Simulation summary

Formula; Space group; System; Method; Result
UAu2Al; Pnma; (100) surface, ending in U over Al; r²SCAN; perpendicular relaxation of the outermost uranium atoms away from the slab's central plane -0.14 Å
K2Cu(CO3)2; Fdd2; (010) surface, ending in O over O, half a plane of C and KO; r²SCAN; perpendicular relaxation of the outermost oxygen atoms away from the slab's central plane -0.27 Å